Calculated properties

Ge, Ge vacancy, at the measured lattice, charge -3, spin 1/2, about C1 symmetry, nucleus: Ge with 4 Ge at 2.45 to 2.48 Å, 7.53 Å from the atom with the most spin; r²SCAN on HSE06 geometries (remark: probably depends on the cell's size; sensitive to the k-mesh); N↑ − N↓ in the atom's Voronoi cell: 0.031 electrons
rutile SnO2 in P42/mnm, Ga on Sn's site, charge +1, spin 1, about C2v symmetry, nucleus: Sn with 6 O at 2.02 to 2.19 Å, 2.19 Å from the atom with the most spin, mean of 2 alike; PBEsol on HSE06 geometries (remark: not a gapped ground state in this method); N↑ − N↓ in the atom's Voronoi cell: -0.006 electrons